First-principles data

| crystal | symmetry | case | method | remark | result |
|---|---|---|---|---|---|
| monoclinic Na4HClBr2 | No. 10 | - | HSE06 | - | formation energy -1.4 eV/atom |
| WRu3Co2 | P-6m2 | - | r2SCAN+rVV10 | - | density of states within about 0.2 eV of the Fermi level 1.007 states/eV per atom; spin polarisation near the Fermi level -0.04 %; largest spin moment on one atom 1.744 μB |
| orthorhombic Ca4SiGeO8 | No. 22 | - | r2SCAN+D3(BJ) | - | mean electron effective mass 0.46 m_e |
| monoclinic SbNSe | No. 14 | - | PET-OMAD-S+D3(BJ) (machine-learned potential) | doubtful: the cell isn't fully relaxed | formation energy 0.0 eV/atom |
| orthorhombic VWSiGe3 | No. 38 | - | r2SCAN | - | phonon-limited resistivity at 300 K 18 μΩ cm |
| rhombohedral Ag2LaLi | No. 166 | - | HSE06 | - | volume 24 Å³/atom |
| CuAlTe2 | R3m | +4.5% uniaxial strain along [1-100], other dimensions held | r2SCAN | - | lowest optical phonon at the zone centre (negative if imaginary) 44.02 cm⁻¹ |
| tetragonal CaSrO2 | No. 129 | 4:4 superlattice | HSE06+BSE | - | refractive index at 589 nm with excitons 2.034 |
| Ba2CoGa | R3m | -0.5% uniaxial strain along [11-20] | r2SCAN | - | theoretical band gap 0.0 eV |
| monoclinic Bi2AgPO6 | No. 10 | - | PBEsol | doubtful: the gap is so narrow that the bands may be inverted | mean electron effective mass 0.79 m_e |
| full-Heusler SnCo2Sc | - | +3% (001) biaxial strain | HSE06 | doubtful | energy relative to the unstrained cell 14.16 meV/atom; mean in-plane stress, positive in tension 4.418 GPa |
| monoclinic Pt2NbSe4Te2 | No. 12 | - | optPBE-vdW | - | theoretical band gap 0.0 eV |
| orthorhombic NaCs5H4F2 | No. 65 | - | SevenNet-l3i5 (machine-learned potential) | - | shear modulus (Hill average) 7.81 GPa; Young's modulus (Hill average) 18.81 GPa; highest zone-centre vibration of the computed cell 661.4 cm⁻¹; Poisson's ratio (Hill average) 0.205; longitudinal speed of sound in a polycrystal 2.469 km/s; transverse speed of sound in a polycrystal 1.504 km/s |
| IrCu7 | Fm-3m | - | PBEsol | - | Poisson's ratio (Hill average) 0.354; longitudinal speed of sound in a polycrystal 4.954 km/s; transverse speed of sound in a polycrystal 2.353 km/s; elastic Debye temperature 346.5 K |
| trigonal ZrCu2P2 | No. 164 | - | HSE12s+SOC | - | density of states within about 0.2 eV of the Fermi level 0.085 states/eV per atom |
| tetragonal Zn2Cu3Mo | No. 123 | - | PBEsol | without LO-TO splitting | highest zone-center phonon frequency 244 cm-1 |
| rhombohedral Ba4As2HBr | No. 166 | - | MGGAC | - | mean electron effective mass 0.64 m_e |
| kesterite copper cadmium germanium selenide | - | - | PET-OMat-S (machine-learned potential) | - | formation energy -0.3 eV/atom |
| tetragonal Ag2SbAlTe4 | No. 82 | - | r2SCAN | - | hole mass (harmonic mean over directions) 0.448 m_e |
| VMo2CrO6 | R3 | - | vdW-DF-cx | doubtful: it includes the strain energy of another functional's geometry | formation energy -2.0 eV/atom |
| orthorhombic AlGaIn2N2P2 | No. 38 | - | PBEsol+D3 | - | theoretical band gap 0.0 eV |
| trigonal AlGa4ScP6 | No. 156 | - | HSE06 | - | theoretical band gap 1.7 eV |
| HfIn2Ga | I-4m2 | on the lattice of HfIn2Al | HISS | - | lowest optical phonon at the zone centre (negative if imaginary) 60.76 cm⁻¹ |
| orthorhombic WSiC2 | No. 31 | - | HSE06 | - | theoretical band gap 0.0 eV |